First-principles data

* Ag2ZnSiTe4 in I-4: MS0 mean atomic volume 29 Å³ per atom